Simulation summary

At the DFT-r2SCAN level, Sn$_2$Mn$_2$S$_3$Te (Pm) (remark: doubtful) shows an electron effective mass of 0.73 mₑ.

At the DFT (LDA) level, GaPGeS (P3m1) shows a volume per atom of 20.8 Å³ per atom.